Computed values

| crystal | space group | method | result |
|---|---|---|---|
| AlCuTa | #38 | r2SCAN | unscreened plasma energy of the conduction electrons 2.49 eV; smallest principal value of unscreened ħω_p 2.03 eV; lowest volume plasmon energy E_p 18.62 eV; plasmonic quality factor −ε_1/ε_2 at 633 nm 0.16; solar absorptance α_s (opaque) 41 %; visible light transmission (VLT) through a 10 nm film 24 % |
| Bi2SrBaO6 | #4 | HSE06 | theoretical minimum direct energy gap 1.99 eV; theoretical band gap with SOC 1.02 eV; theoretical minimum direct band gap with spin-orbit coupling 1.85 eV |
| ZnCo2Ti5Zr2 | #127 | r2SCAN | magnetic moment at the Co site -0.13 μ_B |
| In3IrLa3Ge2 | #189 | r2SCAN | occupation n_4p per Ge atom 2.9; occupied Ge 4p band centre relative to E_F -2.39 eV |
| CoAsO4 | C2/m | r2SCAN+U+rVV10 | CBM effective mass 1.30 m_e |
| La2Rh4Ge3Bi | P-4m2 | r2SCAN | CIELAB lightness 74; a* (CIELAB colour) 3; CIELAB b* 3; CIELAB chroma 4 |
| Fe6ScGe6 | #191 | r2SCAN | magnetic moment 0.00 μB per atom |
| GaCs3Se3 | #14 | r2SCAN+rVV10 shifted to the HSE06 gap | threshold energy for direct absorption of 1 per micrometer 3.48 eV; theoretical optical absorption onset relative to E_g 0.22 eV; threshold energy for direct absorption of 10 per micrometer 3.87 eV; α_dir(589 nm) 0.00 per μm; ideal solar cell efficiency for a 0.5 μm thick absorber with direct absorption only 1.3 % |